Calculated properties

Ir(c-C(CH₂)CHCHCHCH)* → Ir* + c-C(CH₂)CHCHCHCH* on Ir(100) by harmonic transition-state theory on rev-vdW-DF2 (remark: this method missed its lab check on barriers) -> log10 of the reverse rate constant in s⁻¹ at 300 °C, per site at unit coverages 0.5
HI(a) → H(a) + I(a) on the Rh(111) surface predosed with chlorine to a coverage of 7.0 atoms/nm², periodic surface cell of 1.01 square nanometres by harmonic transition-state theory on r2SCAN+rVV10//rev-vdW-DF2 (remark: the same calculation in rev-vdW-DF2 missed its lab check on clean surfaces' barriers; the slab's lower magnetic state isn't used) -> log10 of the reverse rate constant in s⁻¹ at 300 °C, per site at unit coverages 3.9
the reaction CH2C(CH)NH* → CH2C(CH)N* + H* on Al/Cu-terminated θ-CuAl2(101) by harmonic transition-state theory on r2SCAN+rVV10//rev-vdW-DF2 (remark: the same calculation in rev-vdW-DF2 missed its lab check on barriers) -> log10 of the reverse rate constant in s⁻¹ at 300 °C, per site at unit coverages -0.9
reaction Si2H6* + Cl* → SiH3SiH2* + HCl* on Si-terminated MnP-type RhSi(011) (axes b < a < c) precovered with 8.8 Cl per nm², periodic surface cell of 1.58 square nanometres by harmonic transition-state theory on RPBE//rev-vdW-DF2 (remark: an adsorbed state may be short-lived; DFT didn't follow the whole path) -> log10 of the reverse rate constant in s⁻¹ at 300 °C, per site at unit coverages 3.9